First-principles data

With r²SCAN, we obtain for Hf4Ni15Ga (space group No. 123) a D(EF) with spin-orbit interaction of 0.24 per eV per atom.
With r²SCAN+rVV10, we obtain for YAgCl4 (space group No. 10) a ΔEf of -2.0 eV atom⁻¹.